{"compound": "CaHBr2", "space_group": "C2/m", "method": "r2SCAN+rVV10", "in-plane electron mass [m₀]": 0.87, "electron DOS effective mass [m₀]": 2.1, "effective density of states at the conduction band edge at 300 K [cm⁻³]": 7.4e+19, "energy separation to the next conduction band [eV]": 0.10, "hole effective mass [m₀]": 2.4, "in-plane hole effective mass [m₀]": 4.5}
{"compound": "RhSbS4", "space_group": "C2/m", "method": "r2SCAN+rVV10", "in-plane electron mass [m₀]": 2.0, "electron DOS effective mass [m₀]": 4.3, "effective density of states at the conduction band edge at 300 K [cm⁻³]": 2.2e+20, "energy separation to the next conduction band [eV]": 0.95, "hole effective mass [m₀]": 1.4, "in-plane hole effective mass [m₀]": 1.6}
{"compound": "NH4V3O7", "space_group": "P-1", "method": "r2SCAN+U+rVV10", "in-plane electron mass [m₀]": 4.9, "electron DOS effective mass [m₀]": 8.6, "effective density of states at the conduction band edge at 300 K [cm⁻³]": 6.3e+20, "E(next same-spin CB) − E(lowest CB) [eV]": 0.00, "spin splitting between the conduction band edges [eV]": 0.26, "hole effective mass [m₀]": 6.3}
{"compound": "GaSe2", "space_group": "P-1", "method": "r2SCAN+rVV10", "in-plane electron mass [m₀]": 0.26, "electron DOS effective mass [m₀]": 0.39, "effective density of states at the conduction band edge at 300 K [cm⁻³]": 6.1e+18, "energy separation to the next conduction band [eV]": 0.87, "hole effective mass [m₀]": 2.1, "in-plane hole effective mass [m₀]": 1.8}
{"compound": "V3IBr7", "space_group": "Cm", "method": "r2SCAN+U+rVV10", "in-plane electron mass [m₀]": 4.3, "electron DOS effective mass [m₀]": 8.9, "effective density of states at the conduction band edge at 300 K [cm⁻³]": 6.7e+20, "E(next same-spin CB) − E(lowest CB) [eV]": 0.04, "spin splitting between the conduction band edges [eV]": 1.66, "hole effective mass [m₀]": 9.3}
{"compound": "MnSn5Br12", "space_group": "C2/m", "method": "r2SCAN+U+rVV10", "in-plane electron mass [m₀]": 0.35, "electron DOS effective mass [m₀]": 0.91, "effective density of states at the conduction band edge at 300 K [cm⁻³]": 2.2e+19, "E(next same-spin CB) − E(lowest CB) [eV]": 0.13, "spin splitting between the conduction band edges [eV]": 0.01, "hole effective mass [m₀]": 2.1}
{"compound": "TbTmS2Br2", "space_group": "Pmm2", "method": "r2SCAN+rVV10", "in-plane electron mass [m₀]": 0.76, "electron DOS effective mass [m₀]": 0.95, "effective density of states at the conduction band edge at 300 K [cm⁻³]": 2.3e+19, "energy separation to the next conduction band [eV]": 0.19, "hole effective mass [m₀]": 0.57, "in-plane hole effective mass [m₀]": 0.38}
{"compound": "LuScS2Cl2", "space_group": "Pmm2", "method": "r2SCAN+rVV10", "in-plane electron mass [m₀]": 1.4, "electron DOS effective mass [m₀]": 2.2, "effective density of states at the conduction band edge at 300 K [cm⁻³]": 8.2e+19, "energy separation to the next conduction band [eV]": 0.29, "hole effective mass [m₀]": 0.81, "in-plane hole effective mass [m₀]": 0.54}
{"compound": "NaAs4O6Br", "space_group": "Pnma", "method": "r2SCAN+rVV10", "in-plane electron mass [m₀]": 0.85, "electron DOS effective mass [m₀]": 1.7, "effective density of states at the conduction band edge at 300 K [cm⁻³]": 5.5e+19, "energy separation to the next conduction band [eV]": 0.00, "hole effective mass [m₀]": 1.8, "in-plane hole effective mass [m₀]": 1.3}
{"compound": "NaNpCl6", "space_group": "C2/m", "method": "r2SCAN+rVV10", "in-plane electron mass [m₀]": 7.3, "electron DOS effective mass [m₀]": 5.2, "effective density of states at the conduction band edge at 300 K [cm⁻³]": 2.9e+20, "E(next same-spin CB) − E(lowest CB) [eV]": 0.01, "spin splitting between the conduction band edges [eV]": 0.75, "hole effective mass [m₀]": 6.7}
{"compound": "InCl4", "space_group": "C2/m", "method": "r2SCAN+rVV10", "in-plane electron mass [m₀]": 1.7, "electron DOS effective mass [m₀]": 5.4, "effective density of states at the conduction band edge at 300 K [cm⁻³]": 3.2e+20, "energy separation to the next conduction band [eV]": 0.79, "hole effective mass [m₀]": 16, "in-plane hole effective mass [m₀]": 19}
{"compound": "AlBr3", "space_group": "C2/m", "method": "r2SCAN+rVV10", "in-plane electron mass [m₀]": 0.98, "electron DOS effective mass [m₀]": 1.5, "effective density of states at the conduction band edge at 300 K [cm⁻³]": 4.6e+19, "energy separation to the next conduction band [eV]": 0.53, "hole effective mass [m₀]": 1.4, "in-plane hole effective mass [m₀]": 1.6}
{"compound": "PTeS3", "space_group": "P21/c", "method": "r2SCAN+rVV10", "in-plane electron mass [m₀]": 2.1, "electron DOS effective mass [m₀]": 2.5, "effective density of states at the conduction band edge at 300 K [cm⁻³]": 1e+20, "energy separation to the next conduction band [eV]": 0.00, "hole effective mass [m₀]": 1.9, "in-plane hole effective mass [m₀]": 1.7}
{"compound": "LiPbSbS3", "space_group": "P21/m", "method": "DFT-r2SCAN", "in-plane electron mass [m₀]": 0.29, "electron DOS effective mass [m₀]": 0.61, "effective density of states at the conduction band edge at 300 K [cm⁻³]": 1.2e+19, "energy separation to the next conduction band [eV]": 0.16, "hole effective mass [m₀]": 0.55, "in-plane hole effective mass [m₀]": 0.60}
{"compound": "CrIrBr6", "space_group": "C2", "method": "r2SCAN+U+rVV10", "in-plane electron mass [m₀]": 5.3, "electron DOS effective mass [m₀]": 3.8, "effective density of states at the conduction band edge at 300 K [cm⁻³]": 1.9e+20, "E(next same-spin CB) − E(lowest CB) [eV]": 0.06, "spin splitting between the conduction band edges [eV]": 0.77, "hole effective mass [m₀]": 2.4}
{"compound": "Bi(NO3)(SeO3)", "space_group": "C2/c", "method": "r2SCAN+rVV10", "in-plane electron mass [m₀]": 5.3, "electron DOS effective mass [m₀]": 5.2, "effective density of states at the conduction band edge at 300 K [cm⁻³]": 3e+20, "energy separation to the next conduction band [eV]": 0.00, "hole effective mass [m₀]": 3.1, "in-plane hole effective mass [m₀]": 3.7}